Within GW (G₀W₀@r²SCAN), Al4GaP3As2 (Cm) is found to have a calculated band-gap energy of 1.97 eV.
Within HSE, tetragonal AlZn₇Eu₂ (P-4m2) is found to have a calculated band-gap energy of 0.00 eV.